Bi2S3, sheet, -2% biaxial strain in its plane / SCAN / effective mass of electrons 0.36 m₀
B20 RuSi, under an applied pressure of 6 GPa / PBE / unit-cell parameter a 4.693 Å / theoretical density 8.297 g/cc / average nearest-neighbor distance 2.382 Å / shortest center-to-vertex distance in the Ru coordination polyhedron 2.382 Å / first-shell Ru bond distance (max.) 2.875 Å / relative change in volume ΔV/V$_0$ -2.675 % [observed: RuSi (B20, P213) at ambient pressure: a = 4.707 Å; RuSi (FeSi type, P213) at ambient pressure: density = 8.25 g/cm³]
NaCrSe2 [C2/m], at 3 GPa / PBE (remark: not the ground state) / first-shell Na bond distance (max.) 2.914 Å / relative change in volume ΔV/V$_0$ -5.504 %
monoclinic Ni$_2$Li$_7$KO$_6$ [No. 12] / r2SCAN / net magnetic moment μ 0.00 μB per atom
cubic SnZrSr$_2$O$_6$ [No. 225] / HSE06@PBE / calculated lowest direct bandgap 5.995 eV
ReFePdNi5 [P4/mmm] / MACE-MPA-0 (machine-learned potential) (remark: without LO-TO splitting) / highest Γ-point phonon frequency 234 1/cm
trigonal Fe$_8$NbHf$_3$ [No. 156], -0.8% strain applied along the [0001] axis / PBE / average volume per atom 13.8 A^3/atom
W2MoCrN4 [P-3m1], -2% uniaxial strain along [0001] / r2SCAN (remark: doubtful) / unit-cell parameter a 2.848 Å / lattice constant c 10.87 Å / theoretical density 12.44 g/cc / average nearest-neighbor distance 2.117 Å / shortest center-to-vertex distance in the N coordination polyhedron 2.078 Å / first-shell N bond distance (max.) 2.214 Å